Within r²SCAN, Nb2Co2GaBi (I-42d) is found to have an arithmetic mean of the Voigt and Reuss shear moduli of 83.00 GPa, an isotropic Young's modulus in the Voigt–Reuss–Hill (VRH) scheme of 212.9 GPa, a single-crystal elastic constant C11 of 297.4 GPa, a single-crystal elastic constant C12 of 99.17 GPa and a single-crystal elastic constant C13 of 95.86 GPa.
Within r2SCAN+D4, CdI2-type S2Si (P-3m1) is found to have a photon energy at which the absorption coefficient reaches 10 μm⁻¹ of 4.112 eV, a reflectivity at 589 nm of 22.51 %, a refractive index at a wavelength of 589 nm of 2.805, an imaginary part of the refractive index at 589 nm of 0.000, a refractive index at a wavelength of 193 nm of 3.570 and an imaginary part of the refractive index at 193 nm of 1.864.